DFT results

r²SCAN+rVV10 predicts that the band of the skeletal bend at C bonded to two C and N (mixed with the skeletal bend at CH bonded to two C; the 2nd highest in wavenumber of 4 such; one mode per cell) at the reacting site after the step OH* + aniline → NHPh* + H2O on hydroxylated monoclinic HfO2(-111), with 2.3 terminal OH and 2.3 bridging OH per nm² (1.3 nm² cell) (remark: the product may have lower forms) has a share of the named motion in the band of 36 %.
r²SCAN+rVV10 gives CO2 adsorbed on the fluorinated m-ZrO2(-111) surface with a surface F density of 18.0 nm⁻² (associative (non-dissociative) adsorption at 0.75 nm⁻²) (remark: the surface is metastable, as it has a lower form) a deformation energy of the surface of 0.14 eV, a deformation energy of the adsorbate of 0.01 eV, an interaction energy of the deformed adsorbate and surface of -0.53 eV, a nonlocal dispersion term of the adsorption energy of -0.19 eV, a zero-point energy change on adsorption of 0.03 eV and a highest harmonic wavenumber of the adsorbate of 2422 cm-1.
PBEsol ΔSCF on r²SCAN+rVV10 geometries gives an N atom (in H8NSi3; bonded to 3 Si) of reacted trisilylamine (split into H8NSi3 (on O) and H (on Ga)) on non-crystalline InGaZnO4 carrying 6.9 OH per nm² of surface (adsorbed at a surface density of 0.86 × 10¹⁴ per cm²) (remark: not checked against measurements; one small patch, and a learned potential made the glass; the surface is metastable, as it has a lower form; other products may be lower) a core-level N 1s binding-energy shift (relative to N bonded to 3 Si in gaseous SiH3(NSi2H6)) of -1.26 eV.
HSE06 on r²SCAN geometries predicts that a Zn atom (neighbours O at 1.96, 2.03, 2.04 and 2.07 Å; nearest metal Zn at 3.05 Å; 2.4 Å from the defect) at interstitial H (charge +1; as a hydroxyl; nearest metals Zn at 2.4 Å, Zn at 2.4 Å, Zn at 2.6 Å, Zn at 2.8 Å and Zn at 2.8 Å) in amorphous Ga-Zn-O with Ga:Zn = 1:5 (remark: such values missed their lab check; a learned potential made the glass; includes a lasting rearrangement of the glass) has a quadrupole coupling C_Q of ⁶⁷Zn of 18.9 MHz and a field-gradient asymmetry η of 0.72.
B2GP-PLYP-D3(BJ)//ωB97X-D3(BJ) gives the gas-phase ion-pair formation e⁻ + SiFBr2I → SiFBrI⁺ + Br⁻ + e⁻ (remark: not checked against measurements) a thermochemical threshold energy at 0 K of 8.26 eV.
ωB97M-V without VV10//ωB97X-D3(BJ) predicts that gaseous CoCp(CO)(NH3) (name: ammine(carbonyl)(cyclopentadienyl)cobalt) (remark: not checked against measurements; a ground state's spin is unsure) has a mean static electronic polarizability of 16.5 Å³.
HSE06 on r²SCAN geometries gives a Zn atom (neighbours O at 2.04, 2.10, 2.14 and 2.16 Å; H at 1.70 Å; nearest metal Zn at 2.76 Å; 1.7 Å from the defect) at an O vacancy holding one H (charge 0; as H on metal; the missing O was bonded to 2 In and 1 Zn; nearest metals In at 2.0 Å, In at 2.0 Å, Zn at 3.0 Å, Zn at 3.3 Å and In at 3.7 Å) in amorphous In-Zn oxide (In:Zn = 2:1) (remark: a learned potential made the glass; it may ionize in a larger cell; this form is never the stable one in HSE06) a net s spin on the atom (in its PAW sphere) of 0.004 electrons, a net p spin on the atom (in its PAW sphere) of 0.005 electrons and a net d spin on the atom (in its PAW sphere) of 0.002 electrons.
rev-vdW-DF2 gives the O-transfer step from adsorbed CH2C(O)CHNCH2O to the Cu(111) surface, CH2C(O)CHNCH2O* → CH2NCHC(CH2)O* + O* (remark: this method missed its lab check) an activation barrier from the adsorbed reactant of 0.84 eV.
r²SCAN+rVV10 predicts that the reaction OH(surface) + 1/2 Cl2(g) → Cl(surface) + 1/2 O2(g) + 1/2 H2(g) on rearranged form of hydroxylated hexagonal La2O3(0001), with OH, after replacing 0.8 OH per nm² by Cl (1.20 nm² cell) (remark: not checked against measurements) has a mean reaction energy (from zero up to this coverage) of 0.07 eV.
r²SCAN-D4//ωB97X-D3(BJ) predicts that gaseous Ru(acac)⁺ (triplet, cation of: (acetylacetonato)ruthenium) (remark: the singlet is spin-contaminated, so the true gap is probably about twice this) has an electronic energy of the singlet relative to the triplet of 0.32 eV.
rev-vdW-DF2 gives the band of the Si-N stretch of NH2 bonded to Si (mixed with the motion of the slab's own bonds; one mode per cell) at the reacting site before the step N-H* + Si(nPr)Cl3 → N-Si(nPr)Cl2* + HCl on NH2/NH-terminated β-Si3N4(0001) (6.0 NH2 nm⁻², 6.0 NH nm⁻²) (1.5 nm² surface cell) (remark: not checked against measurements) an infrared intensity (per cell, field normal to the surface) of 18 km/mol.
RPBE//rev-vdW-DF2 gives the reaction MoHOCl2* + H* → MoOCl2* + H2* on Mo(110) (remark: this method puts whole depositions too far uphill; a pose with a barely broken bond is lower) a reaction energy (each species adsorbed separately) of 0.64 eV.
r²SCAN+rVV10 predicts that a surface O atom (bonded to Zn, and to Hf of the adsorbate; 0.6 Å above the adsorbate-free surface's top heavy atom) beside the adsorbed product of the step O-H* + HfCl4 → O-HfCl3* + HCl on hydroxylated wurtzite ZnO(0001) (5.6 bridging OH/nm²) (adsorbed at a surface density of 0.92 × 10¹⁴ per cm²) (remark: the slab has an unscreened polarization field; the product may have lower forms) has a bond length O-Zn of 1.89 Å and a bond length O-Hf (to the adsorbate) of 1.85 Å.
ωB97X-D3(BJ) predicts that the gas-phase abstraction Ir(acac)(cod) + H → Ir(cyclo[CH2CH2CHCHCH2CHCHCH])(acac) + H2 (acac: acetylacetonate, cod: 1,5-cyclooctadiene) has a reaction entropy at 298 K and 1 bar of 31.8 J/(mol K) and a zero-point contribution to the reaction enthalpy of -11.0 kJ/mol.
rev-vdW-DF2 gives CH3CCH2 adsorbed on Si-terminated NiSi2(111) a shortest bond from adsorbate C to surface Si of 1.90 Å, a longest C-H bond length within the adsorbate of 1.10 Å and a longest C-C bond length within the adsorbate of 1.50 Å.
LAK on r²SCAN geometries predicts that SnO2 (space group P42/mnm) with 3.12% of the Sn atoms replaced by W (8.6×10²⁰ cm⁻³) (periodic neutral impurities, r2SCAN lattice of the undoped host, spin-orbit coupling neglected) (remark: not checked against measurements; the Fermi level is uncertain) has a Fermi level above the conduction band edge of 1.030 eV.
PBEsol on rescaled r²SCAN geometries predicts that vacancy-trapped fluorine in wolfram (W) [Im-3m] (F adjacent to 5 W, relative to the vacancy-free host and F2 gas) (remark: not checked against measurements) has a solution energy (without zero-point energy) of 2.20 eV and a solution energy (with zero-point energy from r2SCAN) of 2.20 eV.
a collision-limit estimate on r²SCAN-D4//PBE0-D3(BJ) predicts that the gas-phase reaction In(guan) → In + guan (guan: N,N'-diisopropyl-2-dimethylamidoguanidinato) (remark: not checked against measurements; spin-orbit coupling is treated only roughly) has a log10 of an upper bound on the high-pressure rate constant in s⁻¹ (200 °C) of -16.8, a log10 of an upper bound on the high-pressure rate constant in s⁻¹ (300 °C) of -10.9 and a log10 of an upper bound on the high-pressure rate constant in s⁻¹ (400 °C) of -6.7.
r²SCAN predicts that an In atom (with a share of the trapped electrons; neighbours O at 2.12, 2.13, 2.17, 2.23 and 2.28 Å; nearest metal Zn at 2.82 Å; 2.1 Å from the defect) at an O vacancy (charge 0; the missing O was bonded to 3 In and 1 Zn; nearest metals Zn at 1.9 Å, In at 2.1 Å, In at 2.2 Å, In at 2.7 Å and Zn at 3.3 Å) in amorphous In-Zn-O with In:Zn = 1:1 (remark: not checked against measurements; a learned potential made the glass; the structure isn't a minimum in HSE06; it may ionize in a larger cell; with the core hole its sign may differ) has an initial-state In 1s binding-energy shift (relative to its element's mean in the defect-free film) of 0.34 eV and an initial-state In 1s binding-energy shift (relative to the same atom without the defect) of 0.29 eV.
rev-vdW-DF2//r²SCAN+rVV10 predicts that the etch reaction TiO2(s) + 4 HCOOH(g) → Ti(HCOO)4(g) + 2 H2O(g) of solid TiO2 [I41/amd] (remark: only r2SCAN+rVV10 has a lab check's verdict) has an overall reaction energy per atom removed of 0.83 eV.
r²SCAN gives a Hf atom (bonded to 5 O at 2.02 to 2.13 Å and 1 N at 2.13 Å; bonded to the added N; 2.9 Å into the monoclinic HfO2(010) from the electrode's outer plane) at N on O's site (1.7 Å into the monoclinic HfO2(010) from the electrode's outer plane) in a stack of monoclinic HfO2(010) between W(110) electrodes with 5.6 more O per nm² (remark: one small model of the interface) a Bader charge of Hf (ground state) of 2.65 e and a gain of electrons on the atom with a core hole (in the bands within about 1 eV of the Fermi level) of 0.36.
r²SCAN ΔSCF on r²SCAN+rVV10 geometries gives an O atom (in ClMoO2; bonded to Mo, and to Al of the surface) of reacted MoO2Cl2 (split into ClMoO2 (on Al and N) and Cl (on Al)) on bare AlN(10-10) surface (adsorbed at a surface density of 1.08 × 10¹⁴ per cm²) (remark: not checked against measurements; other products may be lower) a core-level O 1s binding-energy shift (relative to O bonded to Mo in gaseous MoO2Cl2) of -3.19 eV, an initial-state part of the O 1s shift (relative to O bonded to Mo in gaseous MoO2Cl2) of -1.92 eV and a final-state (screening) part of the O 1s shift (relative to O bonded to Mo in gaseous MoO2Cl2) of -1.27 eV.
transition-state theory on r²SCAN+rVV10 predicts that the reaction nPrCOOH → C4H7O2* + H* (nPrCOOH = butanoic acid) on non-crystalline Al2O3 with 7.2 surface OH groups per square nanometer (1.11 nm² supercell, gas pressure 10 Pa) (remark: this method missed its lab check on sticking probabilities; one patch of a glass that a learned potential made; other bonds change too; the product can fall back, so it assumes a further step that takes 1 s; the slab has a lower form) has a log10 of the net rate per site in s⁻¹, ignoring competing reactions (150 °C) of 1.2, a log10 of the net rate per site in s⁻¹, ignoring competing reactions (250 °C) of 0.6, a log10 of the net rate per site in s⁻¹, ignoring competing reactions (350 °C) of -1.6 and a log10 of the net rate per site in s⁻¹, ignoring competing reactions (450 °C) of -3.4.
r²SCAN+rVV10 predicts that single Cu atom on unsupported 1H-phase MoSe2 monolayer with one substitutional O at an upper-face Se site (remark: not checked against measurements; the path crosses beside the opening) has a barrier to pass through the sheet from where it lands (from above) of 1.80 eV and a barrier to pass through the sheet from where it lands (from below) of 1.80 eV.